DFT results

Within RPBE on rescaled PBEsol geometries, a free-standing 0.47 nm diameter [111] nanowire of Ni (Fm-3m) (10 atoms per repeat, 300 K, current along the wire) (remark: not checked against measurements; a lower magnetic state may have been missed; very sensitive to the Fermi level) is found to have a ballistic Landauer conductance at μ − E_F = -0.2 eV of 2.37 G₀, a ballistic Landauer conductance at μ − E_F = -0.1 eV of 2.49 G₀, a ballistic Landauer conductance at μ − E_F = +0.1 eV of 3.91 G₀ and a ballistic Landauer conductance at μ − E_F = +0.2 eV of 3.69 G₀.